DFT results

Q: What does r2SCAN ΔSCF give for a Ta atom (bonded to 5 C at 2.14 to 2.33 Å; 2.2 Å from the defect's centre; in the electrode's outer plane) at an O vacancy (2.1 Å into the monoclinic HfO2(001) from the electrode's outer plane) in a stack of monoclinic HfO2(001) between TaC(001) electrodes (remark: atoms' shifts narrowly missed their lab check; one small model of the interface; the stack has a lower, rebuilt form; atoms move off their sites)?
A: The Ta 4f chemical shift with respect to TaF5 vapour (solid's binding energy from the Fermi level, vapour's from the vacuum level) is -12.17 eV and the ΔBE of Ta 4f (reference: mean line inside the electrode, defect absent) is -0.19 eV.